CdZnSSe in P3m1, under biaxial strain of +2% in the (0001) plane, other dimensions fixed by PET-OMat-S (machine-learned potential) => lowest optical phonon at the zone centre (negative if imaginary) 49.89 cm⁻¹
SnSF₂ in P4/mmm by WC => volume 21.0 Å³/atom
CdHgCl₄ in C2/m by GLLB-SC => electron effective mass 0.52 m_e
LaBiAl₂O₆ in R32, under +3.38% shear between [11̄00] and [0001] by DFT (PBEsol) (remark: doubtful: the cells may differ in a second way, such as a distortion that only some of them made, so their differences needn't come from the stated change) => theoretical smallest direct gap 3.062 eV
CaCdZnO₃ in P3m1, under biaxial strain of -1.5% in the (0001) plane by PBE+D3 => theoretical smallest direct gap 0.669 eV
Ni₄SiGe₃ in Pm, under +1.2% shear between [001] and [010] by DFT (r2SCAN) => density of states within about 0.2 eV of the Fermi level 0.267 states/eV per atom, energy relative to the unstrained cell 0.530 meV/atom, shear stress 1.081 GPa
NiFe in Pm3̄m by DFT (PBE) => magnetic moment 1.76 μB/atom [experiment: Fe0.5Ni0.5 (alloy, Fm-3m): saturation moment per atom = 1.56 μB (single crystal, 300 K, disordered, volume magnetization)]
InSn in Cmme, at 1 GPa by MACE-MPA-0 (machine-learned potential) (remark: doubtful: it relaxed to a cell whose proportions differ from the given one's by over 8%) => volume 26.9 Å³/atom
Nb₃Ag in P2/m by DFT (r2SCAN) => volume 17.8 Å³/atom
B2 CeMg in Pm3̄m by SCAN => magnetic moment 0.76 μB/atom
GeHfO₄ in Cmmm, fixed GeTiO₄ cell by DFT (PBE) => mean distance to the nearest neighbour 1.897 Å, mean distance from the Hf site to its 6 nearest neighbours 2.019 Å
SnReS₄, two-dimensional crystal by DFT (PBEsol) => work function 5.53 eV